First-principles data

formula, system, functional, remark, result
solid C12H24B2O4 (SMILES CC1(C)OB(B2OC(C)(C)C(C)(C)O2)OC1(C)C), "molecular crystal in P21/c with Z = 2 in the primitive cell, ordered approximant of a disordered structure", rev-vdW-DF2, this method missed its lab check on differences between like compounds, zero-point energy change on sublimation -1.8 kJ mol⁻¹
SiO₂(101) surface (α-cristobalite) bearing 4.9 OH/nm² as single silanols, "reaction O-Co(C5H5)* + H2O2 → O-Co(OOH)* + CpH (co-reactant's ligand exchange; following O-H* + CoCp2 → O-Co(C5H5)* + CpH; the grafted Co is bonded to one O and one OH of the surface), A = 1.63 nm² per surface cell", transition-state theory on r2SCAN+rVV10, this method missed its lab check on barriers; a lower path may exist; a spin crossing wasn't calculated; the products lie above the transition state; the reference surface isn't in its lowest form; the reference surface relaxed to a lower form; the surface rearranged as it relaxed, "decadic logarithm of the rate per available site in 1/s, from the gas phase over the barrier, at 1 Torr and 100 °C 3.6; decadic logarithm of the rate per available site in 1/s, from the gas phase over the barrier, at 1 Torr and 200 °C 3.1; decadic logarithm of the rate per available site in 1/s, from the gas phase over the barrier, at 1 Torr and 300 °C 2.8; decadic logarithm of the rate per available site in 1/s, from the gas phase over the barrier, at 1 Torr and 400 °C 2.6; log10(k/s⁻¹) from the adsorbed state at 100 °C 3.7; log10(k/s⁻¹) from the adsorbed state at 200 °C 5.8"